Simulation summary

[r2SCAN] hexagonal Mg₃Pd₂PtZn₃ (P6̄2m): calculated energy gap including spin-orbit interaction = 0.00 eV
[r2SCAN+U] Cs6Cr2O7 (P21/c): average volume per atom = 23.4 Å³/atom
[HSE06] BaNp2S4 (Cmcm): calculated smallest direct gap = 0.55 eV
[r2SCAN] Cs2IrO2F4 (C2/m), 193Ir Mössbauer spectrum: chemical isomer shift of Ir relative to iridium metal = -0.03 mm/s